| Crystal | Symmetry | System | Theory | Result |
|---|---|---|---|---|
| 2H-tungsten diselenide | - | substitutional ruthenium impurity at the tungsten site, under the most favorable growth conditions for the defect | r2SCAN+rVV10 with HSE06 band edges | formation energy with Fermi level at valence band top (charge +2) 1.14 eV; formation energy with Fermi level at valence band top (charge +1) 1.24 eV; formation energy with Fermi level at valence band top (charge 0) 1.81 eV; formation energy with Fermi level at valence band top (charge -1) 3.13 eV |
| Cs2V5O13 | I4mm | (110) surface, ending in O over O, half a plane of Cs, V and 2 O | r2SCAN+U | outer atoms move out from slab middle (O) 0.03 Å |